{"compound": "orthorhombic (Pca2_1) ZrO₂(001) ferroelectric capacitor with C-terminated TiC(111) electrodes at zero bias", "system": "8 cation planes thick, rock-salt TiC strained to fit the film, single domain, polarization counted from cubic fluorite, polarity named as it started, at the interface that the polarization points toward", "method": "r2SCAN+rVV10", "remark": "not checked against measurements; the film didn't stay uniform, so its phase and any polarization are only the starting ones; an electrode reconstructed; an interface reacted; the film reconstructed here", "N_contacts/A for Zr(film)–Ti(electrode) [per nm²]": 18.8, "shortest distance from a film zirconium atom to an electrode titanium atom [Å]": 3.04, "mean contact distance between the film's zirconium and the electrode's titanium atoms [Å]": 3.42}